DFT results

r2SCAN+rVV10 gives the reaction N-H* + AlEt3 → N-AlEt2* + C2H6 (first ligand exchange) on β-Si₃N₄(0001) terminated with 6.0 NH₂ and 6.0 NH groups per nm² (surface cell area 1.50 nm²) a d(Al-N) of the new bond, product of 1.78 Å.